DFT results

HSE predicts that HfZrN3 (C2/m) has a theoretical minimum direct band gap of 2.79 eV.
r²SCAN+U gives vacancy-ordered double perovskite Cs₂WCl₆ a theoretical minimum direct band gap of 1.82 eV.
HSE predicts that barium iron oxide (Ba₃FeO₄) (P6₃/m, #176) has a theoretical minimum direct band gap of 3.22 eV and a crystallographic density D_x of 5.61 g/cm3.
r²SCANh predicts that zinc-blende AlP (F-43m, #216) has a theoretical minimum direct band gap of 4.44 eV, a crystallographic density D_x of 2.35 g/cm3 and a formation energy ΔE_cp relative to the most competing phases of -607 meV/atom. In the lab, it shows a smallest direct gap of 3.6 eV (298 K) and a density of 2.4 g/cm³ (cubic, 300 K).
HSE gives holmium aluminum sulfide (Ho₃AlS₆) (R3, #146) (remark: 4f levels left out) a theoretical minimum direct band gap of 3.38 eV.
r²SCAN predicts that barium aluminum oxide (BaAl₂O₄) (Ima2, #46) has a theoretical minimum direct band gap of 4.97 eV. Experiment gives BaAl2O4 (P63) a band gap of 5.8 eV (approximate).
HSE gives RaIBr (F-43m, #216) a theoretical minimum direct band gap of 5.24 eV.
HSE gives sodium gold selenide (NaAuSe₂) (P2₁/c, #14) a theoretical minimum direct band gap of 1.70 eV.
r²SCAN+U predicts that Mn2V3O8 (Cm) has a theoretical minimum direct band gap of 0.85 eV.
r²SCAN+rVV10 gives BeSiO₂(OH)₂ (P2₁, #4) a theoretical minimum direct band gap of 6.13 eV.
PBE+D3 gives (SF₃)(AsF₆) (P6₃, #173) a theoretical minimum direct band gap of 5.07 eV.
HSE gives TlCo2SbO6 (C2/m) a theoretical minimum direct band gap of 3.69 eV.